Computed values

r2SCAN run on non-crystalline In–Ga–Zn oxide with [In]:[Ga]:[Zn] = 1:4:1, O atom (bonded to 4 Ga; 3.60 Å from the defect) at an O vacancy holding one H (charge -1; as H on metal; the missing O was bonded to 3 Ga; nearest metals Ga at 1.8 Å, Ga at 2.2 Å, Ga at 2.4 Å, Ga at 2.8 Å and Zn at 3.2 Å) (remark: not checked against measurements; a learned potential made the glass; it may ionize in a larger cell; metals trap two of the electrons, and in HSE06 such forms are almost never as stable as charge +1; without the cell's charged background, about 0.2 eV higher per unit of positive charge; with the core hole its sign may differ) finished: O 1s binding energy shift in the initial-state approximation, relative to the O mean in the pristine film = -0.54 eV, initial-state O 1s core-level shift (CLS) from the same atom's binding energy in the pristine structure = -0.20 eV
transition-state theory on HSE06-D3(BJ)//r²SCAN+rVV10 run on amorphous TiO2 with 4.1 OH per nm², tricarbonyl(trimethylenemethane)ruthenium adsorbed on a full inhibitor layer of acetylacetone (enol) (bound by Hacac + OH* → C5H7O2* + H2O; 2.0 per nm²), less one molecule per cell,, 1.46 nm² cell (remark: not checked against measurements; one patch of a glass that a learned potential made; with estimated vibrations) finished: activation energy of non-dissociative desorption at 250 °C (Arrhenius) = 0.76 eV, log10(k_des/s⁻¹) for molecular desorption at 150 °C = 8.4, log10(k_des/s⁻¹) for molecular desorption at 250 °C = 10.2, log10(k_des/s⁻¹) for molecular desorption at 350 °C = 11.4
PBE0-D3(BJ) run on gas-phase reaction Pt(MeCp)Me3 + H2O → Pt(MeCp)Me2(OH) + CH4 (remark: not checked against measurements; the barrier from the reactants' complex may be much higher) finished: ΔH^‡ at 298 K for one step, referenced to isolated reactants = 165.5 kJ/mol, entropy of activation at 298 K and 1 bar (elementary step, from separated reactants) = -155 J/(mol K)
HISS run on wurtzite zinc(II) oxide (space group #186), substitutional Mn impurity at the Zn site, net spin moment: 3 μB for charge +2, 4 μB for charge +1 finished: configuration-coordinate difference ΔQ between the q = +2 and q = +1 equilibrium geometries = 1.99 amu^½ Å, largest single-atom relaxation between charge states +2 and +1 = 0.19 angstrom
B3LYP-D4/C-PCM run on first transition state (TS1) for HF₂⁻ attack on Si(OH)₃-OSi(OH)₃ (a cluster representing SiO₂) leading to Si–O bond rupture in water, 1 further explicit water, etchant at 1 mol/L, associative path; at this point: Si-F forms finished: Si-O bond distance (bond to the leaving group) = 1.664 angstrom, abs(ν_imag) = 133 1/cm, length of the partially formed Si-F bond = 2.192 angstrom, bond angle between the attacking and departing groups = 180 degrees
scalar-relativistic r²SCAN run on palladium–hafnium neutral-atom pair in isolation, for the lowest state found, signed by the polarity of the hafnium end finished: permanent dipole moment (PDM) at R = 0.35 Å = 2.69 D, permanent dipole moment (PDM) at R = 0.4 Å = -0.94 D, permanent dipole moment (PDM) at R = 0.45 Å = -0.52 D, permanent dipole moment (PDM) at R = 0.5 Å = 1.44 D, permanent dipole moment (PDM) at R = 0.6 Å = 3.05 D, permanent dipole moment (PDM) at R = 0.7 Å = 0.21 D
RPBE//rev-vdW-DF2 run on the reaction MoO(OH)* → MoO2* + H* on Mo/N-terminated β-Mo2N(001) finished: forward barrier E_a,fwd, referenced to the adsorbed reactant = 0.97 eV
r²SCAN + T-matrix and Boltzmann transport run on monoclinic gallia, substitutional C impurity at the Ga site, tetrahedral Ga site, +1 charge state, off-center C, free-carrier scattering neglected, defect concentration 1 × 10²⁰ cm⁻³, directionally averaged (remark: this method missed its lab check on dopants that give free carriers; the defect's scattering is probably a little low) finished: lattice thermal conductivity κ_L at room temperature including only the force-constant perturbation of the defect = 15.0 W/(m K)